Computed values

| Formula | Case | Theory | Remark | ¹⁷O quadrupole coupling constant (C_Q) [MHz] |
|---|---|---|---|---|
| InGaZnO4 (amorphous, quench rate = 270 K/ps) | O atom (bonded to 1 Ga and 2 Zn at 1.81 to 1.99 Å), undefected host, quenched structure no. 1 | HSE06 on r2SCAN geometries | such values missed their lab check; a learned potential made the glass | 5.14 |